Within HSE06+D3(BJ)//r2SCAN+rVV10, a lone Au atom adsorbed on H-covered Si(100)-2×1 (two H per dimer, one on each Si atom) (incl. any reaction with the surface) (remark: the same calculation in r2SCAN+rVV10 missed its lab check; it reacts with the surface, and a lower structure may well be missing) is found to have an adatom binding energy E_b, free-atom reference (positive = bound) of 2.07 eV.